{"compound": "amorphous Al2O3 with 7.2 OH per nm²", "system": "reaction Mo(CO)6 → Mo(CO)5* + CO at a full inhibitor layer of hexanethiol (bound by HexSH + OH* → C6H13S* + H2O; 4.5 per nm²), less one molecule per cell,, 1.11 nm² cell, gas at 10 Pa", "method": "transition-state theory on r²SCAN+rVV10", "remark": "not checked against measurements; from a constrained structure, not a true saddle; one patch of a glass that a learned potential made; the slab has a lower form; with estimated vibrations", "log10 of the site-normalized net reaction rate in s⁻¹ at 150 °C, with competing channels neglected": -25.8, "log10 of the site-normalized net reaction rate in s⁻¹ at 250 °C, with competing channels neglected": -20.9, "log10 of the site-normalized net reaction rate in s⁻¹ at 350 °C, with competing channels neglected": -17.6}
{"compound": "the gas-phase dissociative electron attachment e⁻ + AlMe3(NCMe) → AlMe2(NCMe)⁻ + CH3", "system": "NCMe: acetonitrile", "method": "CCSD(T)//ωB97X-D3(BJ)", "remark": "not checked against measurements", "thermodynamic threshold energy at 0 K [eV]": 2.65}
{"compound": "Ru monomer on a monolayer of Co strained pseudomorphically to Cu(100)", "method": "PBEsol", "remark": "the adatom is metastable, as it's lower once it enters or rearranges the surface; the added element's arrangement is assumed", "d(ad–Co), shortest, most stable site [Å]": 2.34, "adsorption height at the most stable site, measured from the clean surface's topmost atom [Å]": 1.27, "Bader charge at the preferred adsorption site [e]": -0.23, "absolute Hirshfeld spin moment of the adatom at its most stable site [μ_B]": 1.33}
{"compound": "amorphous In-Ga-Zn-O (In:Ga:Zn = 1:1:2)", "system": "O atom (neighbours Ga at 1.86 Å (which has 4 O), Zn at 1.91 Å (4 O), In at 2.13 Å (3 O); 3.41 Å from the defect) at an O vacancy (charge 0; the missing O was bonded to 1 In, 1 Ga and 2 Zn; nearest metals In at 1.5 Å, Zn at 2.2 Å, Zn at 2.3 Å, Ga at 2.7 Å and Zn at 3.5 Å), 1 eV broadening, energy scale calibrated to ZnO's measured peak", "method": "r²SCAN with a full core hole", "remark": "not checked against measurements; a learned potential made the glass", "oxygen K-edge photoabsorption cross section at peak 1 of 4 [Mb]": 1.06, "σ_peak (O K-edge, 2nd of 4 peaks) [Mb]": 1.05, "O K-edge absorption cross section at the 3rd of 4 peaks [Mb]": 0.43, "O K-edge XAS peak cross-section (peak 4 of 4) [Mb]": 0.41}